Calculated properties

formula; symmetry; case; theory; remark; result
Au2BrCl3; No. 2; -; hybrid DFT (HSE06); -; calculated energy gap 0.26 eV
Al2CTe; No. 122; (101) surface; r²SCAN+rVV10; may be polar; E_surf 1.35 J/m2
Gd(C6H4O3N)(SO4)·2H2O; P-1; -; r²SCAN+rVV10; -; "ρ_calc 2.57 g/cm^3; E_hull (compound itself excluded from the hull) 99 meV atom⁻¹; cohesive energy 5.06 eV per atom"
thulium nickelate (TmNiO3); No. 62; -; DFT (r2SCAN); 4f moments left out; net magnetic moment μ 0.20 μB per atom
Ag2HgGeSe2S2; No. 5; -; DFT (r2SCAN); -; bulk modulus K 48 GPa
PuGa5; No. 139; -; DFT (r2SCAN); -; average volume per atom 19.4 Å³ per atom
Ti3Pd2; No. 123; -; DFT (r2SCAN); -; average volume per atom 15.8 Å³ per atom
CeNiBiH2; No. 194; -; DFT (r2SCAN); the crystal is unstable; energy required to liberate one H2 molecule 0.43 eV per molecule
BaMg3Si4O12; No. 5; -; DFT (r2SCAN); -; heat of formation -3.04 eV per atom
CdInAsS; R3m; -; AFQMC on cohesion (against r²SCAN); -; AFQMC correction to the cohesive energy 0.08 eV per atom
ThTe5; No. 63; -; rev-vdW-DF2; -; "ρ_calc 6.36 g/cm^3; E_hull (compound itself excluded from the hull) 72 meV atom⁻¹; DOS at E_F 0.04 per eV per atom"
Cu4SnS4; No. 62; (001) surface; DFT (r2SCAN); -; work function φ 4.96 eV
half-Heusler lithium zinc phosphide; -; -; DFT (r2SCAN); -; "ρ_calc 3.69 g/cm^3; E_hull (compound itself excluded from the hull) -132 meV atom⁻¹; cohesive energy 2.80 eV per atom"
Cu3Ga; No. 194; -; DFT (r2SCAN); -; net magnetic moment μ 0.00 μB per atom
copper metasilicate (CuSiO3); No. 51; -; r²SCAN+U; -; "largest site-resolved magnetic moment 0.74 Bohr magnetons; magnetisation μ_0M 0.00 T; ferromagnetic stabilization energy relative to the lowest competing magnetic order -2 meV per magnetic atom"
Ag3MoSe4; No. 215; -; r²SCAN+rVV10; -; average volume per atom 29.0 Å³ per atom
Al8Sb7P; No. 216; -; hybrid DFT (HSE06); -; "ρ_calc 4.06 g/cm^3; E_hull (compound itself excluded from the hull) 35 meV atom⁻¹"
Ti6GeN; No. 166; (10-14) surface; DFT (r2SCAN); -; work function φ 3.92 eV
Zr6ZnO; No. 2; -; DFT (r2SCAN); -; net magnetic moment μ 0.00 μB per atom
MoBrCl3; C2/m; -; r²SCAN+D4; the magnetic order is undecided; net magnetic moment μ 0.20 μB per atom
CaBeSbH; No. 156; -; DFT (r2SCAN); -; heat of formation -0.67 eV per atom
Ti2NbZn; P4/mmm; -; DFT (r2SCAN); -; "largest site-resolved magnetic moment 0.98 Bohr magnetons; magnetisation μ_0M 0.00 T; absolute value of the spin polarization at E_F 0.00 %; ferromagnetic stabilization energy relative to the lowest competing magnetic order -40 meV per magnetic atom"
AgCu2PSe4; No. 121; -; DFT (r2SCAN); -; heat of formation -0.19 eV per atom
Sr2AuSb; No. 225; -; r²SCAN+rVV10; the crystal is unstable; reaction energy for Sb(s) loss 1.62 eV per Sb atom
Mn2CoAl; No. 216; -; DFT (r2SCAN); -; average volume per atom 12.4 Å³ per atom
NdCu3Fe4O12; Im-3; -; r²SCAN+U; -; "energy gain ΔE of the spin-spiral (SS) state vs. the lowest collinear state 0.0 meV per magnetic atom; proportion of the spin-twist energy penalty cancelled by competing interactions 15 %; departure from collinearity between the closest mutually rotated neighbouring moments in the spiral 0.00 °; spin rotation per unit length along the spiral propagation direction 0 ° per nm"
Fe4Ni; No. 166; -; DFT (r2SCAN); -; "shear modulus μ 82 GPa; Young modulus 213 GPa"
CaPd7; No. 225; -; DFT (r2SCAN); -; "ρ_calc 10.32 g/cm^3; E_hull (compound itself excluded from the hull) 3 meV atom⁻¹; cohesive energy 4.13 eV per atom; DOS at E_F 1.45 per eV per atom"
(CH6N3)(C3H2O5N5)·H2O; No. 2; -; the RPA on formation and cohesion (on r²SCAN's orbitals); -; "RPA cohesive energy 3.98 eV per atom; RPA formation energy -0.25 eV per atom"
MnO2; I4/m; -; PBEsol+DMFT at 600 K; -; share of the density of states projected onto magnetic ions at the poorer edge of that gap 58 %
Li2Sc(HPO4)(PO4); No. 4; -; DFT (r2SCAN); -; bulk modulus K 92 GPa
AlSI; No. 11; (102) surface; DFT (r2SCAN); -; E_surf 0.04 J/m2